DFT results

[PBE0-D3(BJ)] gaseous SiH3OCH(CH2N(CH3)2)(CH3): shortest C-H bond length = 1.090 Å, longest C-H bond length = 1.10 Å, minimum C–C bond length = 1.510 Å, longest C–C bond distance = 1.52 Å, C-O bond length = 1.41 Å, C-N bond length = 1.45 Å